Computed values

Task: estimate the PBE result for orthorhombic Ba$_2$SnTiO$_6$ (space group Pmm2).
Answer: cell volume per atom 14.0 Å^3/atom

Task: estimate the PBE result for orthorhombic InGaSeTe (space group Ima2).
Answer: first-shell Te bond distance (max.) 2.680 Å

Q: What does GFN1-xTB (tight binding) give for WMo3S4Se4 (space group P3m1) (+1.2% biaxial strain in the (0001) plane) (remark: doubtful: it relaxed to a cell whose proportions differ from the given one's by over 8%)?
A: The cell volume per atom is 19.0 Å^3/atom.

Q: What does PBEsol give for rhombohedral In$_2$PSb (space group R3m) (+1.5% uniaxial strain along [0001], other dimensions held)?
A: The average DOS within approximately ±0.2 eV of the Fermi level is 0.051 states/eV per atom, the E$_{strain}$ is 1.612 meV atom⁻¹ and the uniaxial tensile stress (negative in compression) is 1.478 GPa.